compound & symmetry & system & theory & remark & result \\
\hline
PdTe2 & Pa-3 & Cl substituting for Te, 1 in 16 & SCAN & - & calculated HOMO-LUMO energy gap ΔE_HL 0.000 eV \\
SnAu5Y6 & Cmmm & - & PET-OMat-S (machine-learned potential) & - & mean atomic volume 24.0 A^3/atom \\
CaIrB & C2/m & (110) surface, 10.9 Å film & HISS & - & density of states within about 0.2 eV of the Fermi energy 0.196 states/eV per atom \\
Zn4RbP3 & R-3m & Te replacing P (4-fold site), 1/12 substitution & PBEsol & - & energy of substitution 0.13 eV \\
AuLaAs & P63/mmc & (11-20)-oriented surface, 6.6 Å thick layer & vdW-DF & - & work function 3.35 eV \\
Nb2MoAl3N6 & P3m1 & neutral Al vacancy (site 3 of 3), 48-atom cell & optPBE-vdW & - & density of states within about 0.4 eV of the Fermi energy 0.457 states/eV per atom \\
La3Y2Sn3 & P63/mcm & Cd substituting for Sn, 1 in 12 & r²SCAN & - & a 9.304 Å; cell parameter along the c axis 6.828 Å; average bond length at the dopant site (11 nearest neighbors) 3.482 Å; ΔV/V (per-atom volumes) -0.055 % \\
Y8PTe4Se3 & R-3m & neutral Y monovacancy (next to 3 Se and 3 Te), vs. pure elements, 32 atoms/cell & PBEsol & - & energy of formation 1.26 eV \\
NbCu3SeTe3 & R3m & Sb replacing Se, 1/4 substitution & r²SCAN & - & energy of substitution 2.01 eV \\
Pt9Ca2Sr & C2/m & - & r²SCAN & - & a 9.384 Å; unit cell dimension b 5.419 Å; cell parameter along the c axis 9.330 Å \\
Sn5GeSe6 & C2/m & - & r²SCAN & - & a 7.305 Å; unit cell dimension b 12.63 Å; cell parameter along the c axis 7.294 Å \\
GaSrBa2 & P4/mmm & Rb replacing Ba, 1/16 substitution & vdW-DF & doubtful: it includes the strain energy of another functional's geometry & energy of substitution 0.65 eV \\